First-principles data

When the gas-phase dissociative electron attachment e⁻ + CFCl2 → CCl2⁻ + F is calculated with r2SCAN-D4//ωB97X-D3(BJ) (remark: not checked against measurements), the reaction threshold energy from thermochemistry at 0 K is 2.62 eV.

We ran PBEsol ΔSCF on r2SCAN+rVV10 geometries on a C atom (in C2H5; bonded to 2 H and C, and to In of the surface) of reacted InEt3 (split into C4H10In (on O) and C2H5 (on In)) on clean a-InGaZnO4 slab (coverage 0.86 per nm²) (remark: its lab check passed, but had no case like this; one small patch, and a learned potential made the glass; other products may be lower) and found that its C 1s XPS binding energy referred to the vacuum level of the surface before adsorption and calibrated to a single measured peak is 289.93 eV.

When an O atom (bonded to 3 Ga; 2.61 Å from the defect) at an O vacancy (charge 0; the missing O was bonded to 3 Ga; nearest metals Ga at 1.6 Å, Ga at 1.6 Å, Ga at 1.9 Å, Ga at 3.4 Å and Ga at 3.5 Å) in amorphous Ga2O3 is calculated with HSE06 on r2SCAN geometries (remark: such values missed their lab check; a learned potential made the glass), the ¹⁷O quadrupole coupling constant (C_Q) is 4.76 MHz.

When an O atom (bonded to 2 Ga and 1 Zn; 3.05 Å from the defect) at an O vacancy (charge +2; the missing O was bonded to 1 In and 2 Ga; nearest metals Ga at 2.2 Å, In at 2.3 Å, Ga at 2.4 Å, Ga at 3.4 Å and Zn at 3.5 Å) in amorphous 2:3:1 indium-gallium-zinc oxide is calculated with DFT (r2SCAN) (remark: such values missed their lab check; a learned potential made the glass), the ¹⁷O quadrupole coupling constant (C_Q) is 5.40 MHz and the electric field gradient asymmetry parameter is 0.29.

When a C-on-Sn substitution (CSn) in rutile tin(IV) oxide (neutral, C relaxed off the site, like an interstitial beside a vacancy, averaged over directions) is calculated with PBEsol (partly with r2SCAN force constants) + T-matrix and Boltzmann transport (remark: the same calculation in r2SCAN missed its lab check), the number density of defects degrading the 300 K lattice thermal conductivity by 10% is 8.1e+18 per cm³ and the number density of defects degrading the 300 K lattice thermal conductivity by 50% is 1.1e+20 per cm³.

We ran PBEsol+SOC + Boltzmann transport on fcc Ir(100) capped with a thin melt-quenched Si3N4 layer (layer of 47 atoms per nm², mean of 2 samples, 118 Å² surface cell) (remark: the same calculation in r2SCAN missed its lab check; a learned potential made the layer) and found that its non-specularity 1 − p of electron scattering (0 if specular) is 0.878 and its resistivity increase due to surface scattering times film thickness, per surface, for thick films is 6.75 μΩ cm nm.

When the reaction O-H* + Ru(PhEt)(Et-chd) → O-Ru(Et-chd)(PhEt·H)* (Ru(PhEt)(Et-chd) = (1-ethyl-1,4-cyclohexadiene)(ethylbenzene)ruthenium) on methylated amorphous SiO2 (a model of SiOCH), with 2.8 Si-CH3 and 1.4 OH per nm² (1.45 nm² cell) is calculated with r2SCAN+rVV10 (remark: one patch of a glass that a learned potential made; the slab may have a lower form), the dTS(H–C) of the bond formed in the reaction is 1.41 Å, the dTS(Ru–O) of the bond formed in the reaction is 2.28 Å, the dTS(O–H) of the bond cleaved in the reaction is 1.22 Å and the minimum possible magnitude of the transition state's imaginary frequency is 1169 cm⁻¹.

We ran r2SCAN on r2SCAN+rVV10 geometries on intact adsorbed H2S on Ru(0001) surface with a 1/4 ML p(2×2) oxygen adlayer in hcp hollow sites (coverage 0.99 per nm²) and found that its work function after adsorption is 4.66 eV.

When the gas-phase ion-pair formation e⁻ + In(NMe3) → In⁻ + NMe3⁺ + e⁻ is calculated with CCSD(T)//ωB97X-D3(BJ) (remark: not checked against measurements; an atom's spin-orbit lowering may be too small), the reaction threshold energy from thermochemistry at 0 K is 7.91 eV.

When MoOCl3 + HCl → Mo(OH)Cl4 (addition, gas phase) is calculated with transition-state theory with Eckart tunneling on ωB97M-V//ωB97X-D3(BJ) (remark: not checked against measurements; may be far slower at low pressure), the log₁₀ of the second-order rate constant (cm³ molecule⁻¹ s⁻¹) in the infinite-pressure limit at 100 °C is -21.8, the log₁₀ of the second-order rate constant (cm³ molecule⁻¹ s⁻¹) in the infinite-pressure limit at 200 °C is -20.2, the log₁₀ of the second-order rate constant (cm³ molecule⁻¹ s⁻¹) in the infinite-pressure limit at 300 °C is -19.0 and the log₁₀ of the second-order rate constant (cm³ molecule⁻¹ s⁻¹) in the infinite-pressure limit at 400 °C is -18.2.

When P substituting for Ti at the (113) twin boundary in C54 TiSi2 (substituting for Ti 4.2 Å from the boundary plane, one solute atom per 0.72 nm², with a the shortest axis and c the longest) is calculated with DFT (r2SCAN) (remark: not checked against measurements), the energy change on moving the solute from a substitutional site in bulk TiSi2 to the segregation site is -0.86 eV.

We ran PBEsol on r2SCAN geometries on shear displacement of 1/2[110] across the (001) slip plane in gallium monoarsenide (F-43m) (between atomic planes 1.42 Å apart) (remark: not checked against measurements) and found that its unstable stacking fault energy γ_usf with relaxation only normal to the slip plane is 1902 mJ/m².